We ran DFT-HSE06 on N replacing As in rock-salt InAs (space group Fm-3m) (1 of 16 replaced) and found that its density of states within about 0.4 eV of the Fermi level is 0.357 states/eV per atom.